Task: estimate the RPBE + transition-state theory with r²SCAN vibrations result for the Rh adatom on Si-terminated MnP-type RhSi(001) (ideal cut, lowest-energy termination) (remark: the same calculation in r2SCAN missed its lab check on pure metals' adatoms; its lowest form is Si vacancy plus Si adatom plus Rh adatom; a lower path may exist; may depend on the cell's size; this ideal face wouldn't be stable in equilibrium).
Answer: log₁₀(D⊥ / cm² s⁻¹) of the defect at 300 °C, perpendicular to [010] -15.7, log10 of the surface mass-transport diffusivity δD (cm³/s) at 100 °C across [010], stoichiometric crystal -35.0, log10 of the surface mass-transport diffusivity δD (cm³/s) at 300 °C across [010], stoichiometric crystal -26.4 and log10 of the surface mass-transport diffusivity δD (cm³/s) at 400 °C across [010], stoichiometric crystal -24.0